Computed values

crystal	symmetry	theory	m*_DOS (electrons) [m₀]	effective conduction band density of states (300 K) [cm⁻³]	CB1–CB2 separation [eV]	hole eff. mass [m₀]	valence band DOS mass [m₀]	hole effective density of states (Nv) at room temperature [cm⁻³]
beta-glycine (C2H5O2N)	P21, monoclinic	r2SCAN+rVV10	6.7	4.3e+20	0.00	4.1	10	7.9e+20